DFT results

Ag2 P2 Si1 [I-42d, No. 122] was studied in HSE, where its V/N equals 18.4 Å^3/atom.
Ru1 Sc3 Si3 [C2/m, No. 12] was studied in r²SCAN, where its V/N equals 17.4 Å^3/atom.